Computed values

- intermetallic Rh₃Zn₂Ga in Cmmm: DFT (r2SCAN) interband part of Im ε(ω) at a photon energy of 0.5 eV 19, interband part of Im ε(ω) at a photon energy of 0.75 eV 13, interband part of Im ε(ω) at a photon energy of 1 eV 13, interband part of Im ε(ω) at a photon energy of 1.25 eV 12, interband part of Im ε(ω) at a photon energy of 1.5 eV 12, interband part of Im ε(ω) at a photon energy of 2 eV 14